When Ga3AlPBi3 (Amm2) is calculated with PBEsol, the volume is 29 Å³/atom.
We ran HSE06 on ordered PbSnSeS<sub>0.5</sub>Te<sub>0.5</sub> (Cm, #8) and found that its highest zone-centre vibration of the computed cell is 176.1 cm⁻¹ and its energy of mixing from Pb2Sn2S3Te and Pb2Sn2Se3Te in the Cm structure is 3.293 meV/atom.
We ran r2SCAN on SrLuSb (I4/mmm, #139) (remark: without LO-TO splitting) and found that its top optical phonon is 129 cm-1.
We ran MACE-MPA-0 (machine-learned potential) on ordered MgCuAs<sub>0.25</sub>P<sub>0.75</sub> (I4mm, #107) and found that its energy of formation is -0.4 eV/atom.
When PtTe2 (P-3m1) (-1% uniaxial strain along [11-20]) is calculated with PBEsol+SOC, the density of states within about 0.2 eV of the Fermi level is 0.446 states/eV per atom and the mean Fermi velocity is 4.984 10⁵ m/s.
When Hf<sub>3</sub>Si<sub>4</sub>C<sub>7</sub> (R3m, #160) is calculated with PBEsol, the computed band gap is 0.8 eV.
We ran PBEsol on RuInLiH6 (No. 149) and found that its mean electron mass is 0.59 m_e.
When Ba2La2Ag2SeS5 (Cm) is calculated with PBEsol, the lowest optical phonon at the zone centre (negative if imaginary) is 20.82 cm⁻¹.
When Al2BP2As (I-4m2) is calculated with M08-SO, the computed smallest direct gap is 3.877 eV.
When strontiofluorite (SrF<sub>2</sub>) is calculated with HSE06+BSE, the binding energy of the lowest direct exciton is 1.395 eV, the energy of the lowest bright exciton is 7.711 eV and the refractive index at 589 nm with excitons is 1.496. As measured, it has a refractive index of 1.442 (C1, at 589 nm).
When Nb<sub>2</sub>AlC (R-3m, #166) (biaxially strained by +3% in the (0001) plane) is calculated with PET-MAD-S 1.6 (machine-learned potential) (remark: without LO-TO splitting), the top optical phonon is 606 cm-1.
When ordered WS<sub>1.25</sub>Se<sub>0.75</sub> (P3m1, #156) (pressure: 1 GPa) is calculated with rVV10, the volume is 19 Å³/atom.
We ran r2SCAN on tetragonal Ru6WNbSi4 (I4/mmm, no. 139) (P = 6 GPa) and found that its lowest optical phonon at the zone centre (negative if imaginary) is 56.13 cm⁻¹.
We ran rMS-RPBEl on AuBe5-type ZrNi<sub>5</sub> and found that its volume is 12 Å³/atom.
We ran HISS on NaBHfO<sub>4</sub> (I-4, #82) (using the NaBTiO<sub>4</sub> cell parameters) and found that its computed band gap is 7.1 eV.
We ran MACE-MPA-0 (machine-learned potential) on BaMgAu<sub>2</sub>Zn<sub>2</sub> (P-3m1, #164) and found that its elastic constant C44 is 17.59 GPa, its Poisson's ratio (Hill average) is 0.313, its longitudinal speed of sound in a polycrystal is 3.049 km/s, its transverse speed of sound in a polycrystal is 1.592 km/s and its elastic Debye temperature is 186.1 K.
When ordered Zr<sub>1.5</sub>Hf<sub>0.5</sub>Cu (P4/mmm, #123) is calculated with LDA, the energy of formation is -0.1 eV/atom.
We ran HSE06 on LiRhSe<sub>2</sub> (R3m, #160) and found that its computed smallest direct gap is 2.061 eV.
We ran r2SCAN on Cd2SnTe2Se2 (P2) (at 6 GPa) and found that its lowest optical phonon at the zone centre (negative if imaginary) is 34.16 cm⁻¹.
When Cu<sub>2</sub>TiAs<sub>2</sub> (P-3m1, #164) is calculated with PBEsol, the lowest optical phonon at the zone centre (negative if imaginary) is 94.61 cm⁻¹.
We ran PET-OMat-S (machine-learned potential) on AlVO4 (F-43m) and found that its volume is 22 Å³/atom.
When rhombohedral Ba<sub>2</sub>BiTaO<sub>6</sub> (under biaxial strain of +2% in the (10-10) plane, other dimensions fixed) is calculated with PBEsol (remark: without LO-TO splitting), the top optical phonon is 728 cm-1.
When Mg<sub>2</sub>NiPd (Fm-3m, #225) is calculated with HSE06, the density of states within about 0.2 eV of the Fermi level is 0.403 states/eV per atom and the mean Fermi velocity is 8.442 10⁵ m/s.
We ran HSE06 on Al<sub>2</sub>B<sub>3</sub>N<sub>5</sub> (I-4m2, #119) (pressure: 10 GPa) and found that its computed band gap is 3.7 eV.
When ordered CsSrSb<sub>0.5</sub>As<sub>0.5</sub> (P4mm, #99) is calculated with PET-OMAD-S (machine-learned potential), the energy of formation is -0.8 eV/atom.
When Ta4GeC2P (P-6m2) is calculated with PET-OMAD-S (machine-learned potential) (remark: without LO-TO splitting), the top optical phonon is 642 cm-1.
We ran PET-MAD-S 1.6 (machine-learned potential) on GaIn<sub>4</sub>As<sub>3</sub>Bi<sub>2</sub> (R3m, #160) and found that its lowest optical phonon at the zone centre (negative if imaginary) is 25.01 cm⁻¹.
We ran r2SCAN+rVV10 on MgHgBeS<sub>3</sub> (Imm2, #44) and found that its volume is 20 Å³/atom.
When Zr<sub>7</sub>In (Fm-3m, #225) is calculated with PET-MAD-S 1.6 (machine-learned potential), the lowest optical phonon at the zone centre (negative if imaginary) is 64.31 cm⁻¹.
We ran SCAN+rVV10 on Rh<sub>2</sub>MgIn (P4/mmm, #123) and found that its volume is 15 Å³/atom.
We ran r2SCAN on LuO3 (Cmcm) (+1% biaxial strain in the (001) plane) (remark: without LO-TO splitting) and found that its top optical phonon is 1184 cm-1.
We ran rev-vdW-DF2 on Hf<sub>2</sub>NbSe<sub>6</sub> (R-3, #148) and found that its density of states within about 0.4 eV of the Fermi level is 0.461 states/eV per atom.